Simulation summary

Compound, System, Method, Remark, O K-edge absorption threshold (taken at a cross-section of 0.25 Mb) [eV], Centroid energy of the O K-edge absorption spectrum between 528 and 548 eV [eV], Energy of the 1st of 4 peaks in the oxygen K-edge X-ray absorption spectrum [eV], O K-edge XAS peak position (peak 2 of 4) [eV], Energy of the 3rd of 4 peaks in the O K-edge XAS spectrum [eV], Energy position of peak 4 of 4 in the O K-edge X-ray absorption near-edge structure [eV]
InGaZnO4 (amorphous), "O atom (neighbours Ga at 2.05 Å (which has 6 O), Zn at 2.05 Å (5 O), Ga at 2.09 Å (4 O), In at 2.15 Å (5 O); 2.85 Å from the defect) at an O vacancy (charge 0; the missing O was bonded to 2 Ga and 1 Zn; nearest metals Ga at 1.6 Å, Zn at 1.6 Å, Ga at 1.7 Å, Zn at 3.1 Å and In at 3.3 Å), broadened by 1 eV, energy scale aligned to the experimental peak of ZnO", LAK with a full core hole on r2SCAN geometries, such values missed their lab check; a learned potential made the glass, 531.44, 538.57, 534.8, 538.8, 541.3, 545.2